First-principles data

Task: estimate the r2SCAN+D4 result for BiSb in Imm2.
Answer: ΔEf -0.01 eV per atom

Task: estimate the r2SCAN result for Li2TcO3 in R-3c.
Answer: largest local moment 1.56 μ_B, magnetization 0.00 T and energy gain of the FM state over the most stable alternative spin configuration -199 meV per magnetic atom

Task: estimate the DD-r2SCANH with spin-orbit coupling result for SrCa(CO3)2 in R-3.
Answer: computed energy gap 9.27 eV

Q: What does r2SCAN give for AgCaO2 in C2/m?
A: The largest local moment is 0.41 μ_B, the magnetization is 0.00 T and the energy gain of the FM state over the most stable alternative spin configuration is -13 meV per magnetic atom.

Q: What does r2SCAN+rVV10 give for KSbP2Se6 in P21?
A: The ΔEf is -0.44 eV per atom.

Q: What does HSE06 give for SrZrN2 in R-3m?
A: The computed energy gap is 1.17 eV.

Task: estimate the r2SCAN+rVV10 result for sanguite (KCuCl3).
Answer: largest local moment 0.58 μ_B, magnetization 0.00 T and energy gain of the FM state over the most stable alternative spin configuration -3 meV per magnetic atom

Task: estimate the r2SCANh result for ZnBe4O5 in I-4.
Answer: V/N 7.6 Å³ per atom

Task: estimate the LDA against the same mixture result for Pb2MoO5 in C2/m (compare: mixture).
Answer: LDA energy relative to the mixture of competing phases 16 meV/atom

Q: What does r2SCAN+rVV10 give for Cs2CaYbCl6 in Fm-3m?
A: The crystal density is 3.72 g/cc, the energy relative to the most stable decomposition products is 0 meV/atom and the cohesive energy per atom is 4.04 eV per atom.

Task: estimate the r2SCAN+U+rVV10 result for RbVMoCl6 in P312.
Answer: crystal density 2.86 g/cc and energy relative to the most stable decomposition products 22 meV/atom

Q: What does r2SCANh give for Ca3N2 in R-3c?
A: The net magnetization is 0.00 μB/atom.

Q: What does HSE06 give for PbFCl-type CaBrF in P4/nmm?
A: The computed smallest valence-to-conduction band separation at the same k-point is 6.51 eV.

Q: What does r2SCAN give for FeSbO3 in Ima2?
A: The ΔEf is -1.47 eV per atom.

Task: estimate the r2SCAN result for GdLuPd2 in Fm-3m.
Answer: V/N 21.0 Å³ per atom

Q: What does r2SCAN give for Ca4AuHgCd2 in P4/mmm?
A: The crystal density is 6.18 g/cc, the energy relative to the most stable decomposition products is 14 meV/atom, the cohesive energy per atom is 2.33 eV per atom and the total DOS at the Fermi energy is 0.59 per eV per atom.